crystal	system	method	remark	harmonic wavenumber [cm-1]
monoclinic hafnia	Si_Hf-Ba_Hf pair, charge -2, C1 symmetry, local vibrational mode: the 2nd highest of 2, mainly a stretch of O-Si	HSE06 at r²SCAN's lattice	its lab check passed, but had no case like this	880